DFT results

## InAl3P2As2 [Cmm2]
optB88-vdW results
remark: doubtful: it includes the strain energy of another functional's geometry
formation enthalpy: -0.55 eV/atom

## Mn2Pt3Pd3 [P1]
PET-OMat-S (machine-learned potential) results
remark: doubtful
formation enthalpy: -0.14 eV/atom

## Ag6PNbS8 [P-4m2]
PBEsol results
formation enthalpy: -0.28 eV/atom

## ZrZnInAl [Pmmm]
HSE06 results
formation enthalpy: -0.42 eV/atom